Calculated properties

[r2SCAN + T-matrix and Boltzmann transport] cubic GaP, vanadium on the gallium site, neutral, 2 unpaired electrons, 1e20 defects/cm³ (remark: this method missed its lab check; leaves out scattering by the defect's spin or reorientation): phononic thermal conductivity kph at 200 K = 96.9 W/(m K), phononic thermal conductivity kph at 400 K = 50.9 W/(m K), phononic thermal conductivity kph at 600 K = 34.0 W/(m K)
[RPBE//rev-vdW-DF2] H2 on the (0001) surface of ruthenium precovered with 3.9 C2H5 species per nm², 1.02 nm² cell (remark: the same calculation in rev-vdW-DF2 missed its lab check on clean surfaces; an adsorbed state may be short-lived): Ead (negative = bound) = -0.21 eV
[HSE06-D3(BJ)//r2SCAN+rVV10] five-coordinate site of α-AlF3(01-12), reaction Al(NH3)* + 3 F* → Al vacancy + AlF3(NH3)(g) at a top Al atom (originally bonded to 5 F), 1.92 nm² cell (remark: not checked against measurements): etch product desorption energy = 5.81 eV
[r2SCAN+rVV10] octafluorocyclobutane adsorbed on hydroxylated monoclinic ZrO2(-111), with 4.5 bridging OH per nm², coverage 0.75 per nm², intact: adsorbate net charge from Bader analysis = -0.04 e, adsorption-induced vacuum level shift = -0.19 eV
[r2SCAN+SOC] Nb3Si [I-4, #82], r2SCAN structure: average Fermi velocity = 1.72 ×10⁵ m/s
[r2SCAN meta-GGA] HfZrO4 [P-1, #2], La_{Zr} defect, an ordered alloy: shortest La–O separation, defect charge +1 = 2.24 Å, off-center displacement of La (charge state +1) = 0.22 Å, shortest La–O separation, defect charge 0 = 2.24 Å, off-center displacement of La (charge state 0) = 0.19 Å
[HSE06 on r2SCAN+rVV10 geometries] monoclinic (P21/c) HfO2 with uncompensated vacancies on 3.12% of the O sites, clamped to the polar phase's (111) plane at 0% biaxial strain, in its own lowest orientation, Hf32O62 cell (remark: not checked against measurements; the monoclinic phase is strongly distorted): computed band gap Eg (counting any defect levels) = 2.12 eV
[PBE0-D3(BJ)] gas-phase reaction [InH2Br]2 → 2 InH2Br (remark: not checked against measurements): Δ_dissH(298 K) = 119.9 kJ/mol, reaction entropy change at 298 K, 1 bar = 157 J/(mol K)